Simulation summary

Task: estimate the r²SCAN+rVV10 shifted to the HSE06 gap result for MoTeS (R3m, no. 160).
Answer: refractive index at 589 nm (across c) 5.27 and refractive index at 589 nm (along c) 3.84

Q: What does r²SCAN+rVV10 shifted to the HSE06 gap give for AgCaSeBr (R-3m, no. 166)?
A: The refractive index at 589 nm (across c) is 2.34 and the refractive index at 589 nm (along c) is 2.37.

Q: What does hybrid DFT (HSE06) give for TaNpNaO6 (P-31c, no. 163)?
A: The theoretical least direct gap is 3.78 eV.

Q: What does DFT (r2SCAN) give for Mg2Rh2AgZn5 (P4/mbm)?
A: The field gradient Vzz (Mg) is -3.36 ×10²¹ V/m², the field gradient's asymmetry (Mg) is 0.64, the quadrupole coupling size (Mg) is 16.2 MHz, the highest NQR line (Mg) is 4.54 MHz, the field gradient Vzz (Rh) is -4.78 ×10²¹ V/m² and the field gradient's asymmetry (Rh) is 0.55.